DFT results

rhombohedral SnSb₂S₂Te₂ in R3m, +2.4% biaxial strain parallel to (0001), zero out-of-plane strain by rev-vdW-DF2 -> E(ε) − E(0) 10.09 meV/atom, mean biaxial stress (tension positive) 2.319 GPa
rutile SnO2 in P42/mnm, +3.38% shear strain between [100] and [001] by PET-OMat-S (machine-learned potential) -> E(ε) − E(0) 3.807 meV/atom, τ 2.857 GPa
NbP in I41md, +3% biaxial strain in the (110) plane by AM05 -> E(ε) − E(0) 36.53 meV/atom, mean biaxial stress (tension positive) 12.01 GPa
orthorhombic CO₂ in Ima2, +1% biaxial strain parallel to (010) by PBEsol -> E(ε) − E(0) 1.671 meV/atom, mean biaxial stress (tension positive) 3.131 GPa
hexagonal ordered W₀.₇₅Mo₀.₂₅S₂ in P-6m2, +0.75% [1-100]/[0001] shear strain by SevenNet-0+D3(BJ) (machine-learned potential) -> E(ε) − E(0) 0.047 meV/atom, τ 0.117 GPa
In2AlGaAsSb3 in Amm2, +1.8% shear strain between [001] and [010] by MACE-MPA-0 (machine-learned potential) -> E(ε) − E(0) 0.917 meV/atom, τ 0.519 GPa
trigonal B₂NP in P3m1, under uniaxial strain of +3% in the [0001] direction by GFN1-xTB (tight binding) -> E(ε) − E(0) 14.14 meV/atom, longitudinal stress in uniaxial tension (+) or compression (−) 16.44 GPa
cubic BaTiO3 in Pm-3m, +2.4% biaxial strain in the (001) plane, other dimensions held by CHGNet 0.3.0 (machine-learned potential) -> E(ε) − E(0) 16.55 meV/atom, mean biaxial stress (tension positive) 7.979 GPa
2H-CuGaO₂ in P6₃/mmc, +3% biaxial strain parallel to (0001) by PET-MAD-S 1.6 (machine-learned potential) -> E(ε) − E(0) 17.11 meV/atom, mean biaxial stress (tension positive) 7.919 GPa
tetragonal ordered Ba₀.₅Sr₀.₅Bi₃ in P4/mmm, under uniaxial strain of -1% in the [100] direction by PET-OMAD-S (machine-learned potential) -> E(ε) − E(0) 0.348 meV/atom, longitudinal stress in uniaxial tension (+) or compression (−) -0.354 GPa
hexagonal ordered Mg₀.₂Cd₀.₈O in P6₃mc, +3.6% [11-20]/[0001] shear strain by PBEsol -> E(ε) − E(0) 1.101 meV/atom, τ 0.641 GPa
BSb, two-dimensional crystal, +1.2% equibiaxial in-plane strain by PET-MAD-S 1.6 (machine-learned potential) -> E(ε) − E(0) 7.092 meV/atom, average in-plane stress (tensile positive) 1.539 N/m
hexagonal Al₃V₃N₈ (aluminum vanadium nitride) in P-6, under uniaxial strain of -1.6% in the [1-100] direction by MACE-MPA-0 (machine-learned potential) -> E(ε) − E(0) 0.845 meV/atom, longitudinal stress in uniaxial tension (+) or compression (−) -1.298 GPa
monoclinic Y₂GeSiO₇ in Cm, under uniaxial strain of -1.5% in the [001] direction by PBE -> E(ε) − E(0) 1.137 meV/atom, longitudinal stress in uniaxial tension (+) or compression (−) -1.598 GPa
tetragonal KAg₂PS₄ in I-42m, +2% biaxial strain parallel to (100) by PET-MAD-S 1.6 (machine-learned potential) -> E(ε) − E(0) 2.541 meV/atom, mean biaxial stress (tension positive) 0.853 GPa
rhombohedral La₂LuAlO₆ (lanthanum lutetium aluminum oxide) in R-3, -1.5% biaxial strain parallel to (0001) by PET-OMat-S (machine-learned potential) -> E(ε) − E(0) 5.761 meV/atom, mean biaxial stress (tension positive) -4.728 GPa
C2Si3 in Cm, -3.6% uniaxial strain along [100], other dimensions held by MACE-MPA-0 (machine-learned potential) -> E(ε) − E(0) 14.10 meV/atom, longitudinal stress in uniaxial tension (+) or compression (−) -11.04 GPa
tetragonal intermetallic LuPrSn₆ in P4/mmm, +1.6% biaxial strain parallel to (001) by SevenNet-0 (machine-learned potential) -> E(ε) − E(0) 1.546 meV/atom, mean biaxial stress (tension positive) 0.625 GPa
K2HF in P4/mmm, +2% biaxial strain in the (110) plane by PET-MAD-S 1.6 (machine-learned potential) -> E(ε) − E(0) 2.922 meV/atom, mean biaxial stress (tension positive) 1.089 GPa
monoclinic SnGe₄SSe₄ in C2/m, +1.5% biaxial strain parallel to (001), zero out-of-plane strain by PET-OMAD-S (machine-learned potential) -> E(ε) − E(0) 4.334 meV/atom, mean biaxial stress (tension positive) 2.037 GPa
orthorhombic TiVSi₄ (titanium vanadium silicide) in Amm2, +2.4% biaxial strain parallel to (010), zero out-of-plane strain by PET-OMat-S (machine-learned potential) -> E(ε) − E(0) 14.21 meV/atom, mean biaxial stress (tension positive) 6.652 GPa
tetragonal CaCoO₂ (calcium cobalt oxide) in P4/mmm, uniaxial strain ∥ [100]: +2%, transverse dimensions constant by rigid-ion Morse (force field) -> E(ε) − E(0) 3.821 meV/atom, longitudinal stress in uniaxial tension (+) or compression (−) 4.836 GPa
trigonal ZnSiN₂ in P3m1, +1% biaxial strain parallel to (11-20) by PET-MAD-S 1.6 (machine-learned potential) -> E(ε) − E(0) 2.580 meV/atom, mean biaxial stress (tension positive) 3.851 GPa
SiGe in P-6m2, -1% biaxial strain in the (10-10) plane by r2SCAN -> E(ε) − E(0) 2.921 meV/atom, mean biaxial stress (tension positive) -2.132 GPa